crystal & symmetry & case & theory & remark & result \\
\hline
Sr3MgCdSb2Te2 & P3m1 & - & r2SCAN+rVV10 & - & volumetric mass density 4.96 g/cm3; energy relative to competing phases 31 meV per atom; E_coh per atom 3.49 eV/atom \\
Ir2FeAl & Fm-3m & - & DFT-r2SCAN & - & max. atomic moment 3.42 μB; magnetisation μ0M 0.98 T; absolute DOS spin polarization at EF 72 %; E(lowest non-FM order) − E(FM) 91 meV per magnetic atom \\
ordered Ge0.875Si0.125 & P-43m & (210) surface & DFT-r2SCAN & - & surface formation energy 1.21 J/m2 \\
LiMgSn2Ta3WO16 & P-421m & - & DFT-r2SCAN & - & average volume per atom 11.5 A^3/atom \\
Cs2La2Ti3O10 & I4/mmm & - & r2SCAN+U+rVV10 & - & volumetric mass density 5.78 g/cm3; energy relative to competing phases -11 meV per atom \\
Ga15TcON15 & Cm & - & HSEsol & - & formation energy -0.59 eV/atom \\
In2Se2S & R3m & - & DFT-HSE06 & - & calculated smallest valence-to-conduction band separation at the same k-point 1.62 eV; calculated band gap with SOC 1.45 eV \\
SrH2S4 & P-1 & - & rev-vdW-DF2 & - & net magnetic moment μ 0.00 Bohr magnetons per atom \\
CuIn5S8 & F-43m & - & r2SCAN+rVV10 & - & average volume per atom 21.8 A^3/atom \\
Ni2B & Fm-3m & - & DFT-r2SCAN & - & G 83 GPa; modulus of elasticity 223 GPa \\
TaW7 & Im-3m & - & r2SCAN+rVV10 & - & volumetric mass density 19.04 g/cm3; energy relative to competing phases 1 meV per atom; E_coh per atom 8.45 eV/atom; electronic density of states at the Fermi level N(EF) 0.36 per eV per atom \\
Zr(TeO3)2 & P21 & - & DFT-r2SCAN & without LO-TO splitting & maximum zone-center phonon frequency (no LO-TO splitting) 864 1/cm \\